Computed values

[r²SCAN] Nb4MnSi3 [I4/mcm]: enthalpy of formation = -0.66 eV atom⁻¹
[r²SCAN] Cu3PtPd3 [R-3]: Pd 4d electron count per atom (filled states) = 9.4, DOS-weighted average of E − EF over occupied Pd 4d states = -2.65 eV, Pt 5d electron count per atom (filled states) = 9.1, DOS-weighted average of E − EF over occupied Pt 5d states = -2.97 eV, Cu 3d electron count per atom (filled states) = 9.8, DOS-weighted average of E − EF over occupied Cu 3d states = -2.28 eV
[r²SCAN] Cu2CaBa2 [P4/mbm]: ħω_p = 2.40 eV, square root of the mean-square Fermi velocity = 3.64 ×10⁵ m/s, ρ·λ = 32.2 ×10⁻¹⁶ Ω m², lowest Drude plasma frequency = 2.37 eV, plasma frequency along the direction where it is highest = 2.41 eV, resistivity scaling figure of merit ρλ for the best axis = 31.6 ×10⁻¹⁶ Ω m²
[r²SCAN] Pd2Ag4Au3 [C2/m]: Pd 4d electron count per atom (filled states) = 9.5, DOS-weighted average of E − EF over occupied Pd 4d states = -2.12 eV, Ag 4d electron count per atom (filled states) = 9.9, DOS-weighted average of E − EF over occupied Ag 4d states = -4.53 eV, Au 5d electron count per atom (filled states) = 9.8, DOS-weighted average of E − EF over occupied Au 5d states = -4.20 eV
[r²SCAN] In3Ir2Ca [Cmcm]: cell volume per atom = 21.1 Å³/atom
[r²SCAN] SnNi2S3 [P-3m1]: mean atoms-in-molecules (AIM) charge on Ni = 0.55 e, mean atoms-in-molecules (AIM) charge on Sn = 0.98 e, mean atoms-in-molecules (AIM) charge on S = -0.69 e
[r2SCAN shifted to the HSE06 gap] Cd3CaO4 [Cmmm]: computed absorption onset energy minus bandgap = 1.03 eV, photon energy at which the direct absorption coefficient reaches 10 μm⁻¹ = 3.44 eV, direct absorption coefficient at 589 nm = 0.0054 per μm, limiting efficiency of a 0.5-micrometre-thick solar cell based on the direct absorption spectrum = 5.7 %
[r2SCAN+rVV10] C14H12FNO2 [Pc]: C 2p electron count per atom (filled states) = 2.7, DOS-weighted average of E − E_VBM over occupied C 2p states = -5.27 eV, H 1s electron count per atom (filled states) = 0.7, DOS-weighted average of E − E_VBM over occupied H 1s states = -6.14 eV, O 2p electron count per atom (filled states) = 4.4, DOS-weighted average of E − E_VBM over occupied O 2p states = -4.89 eV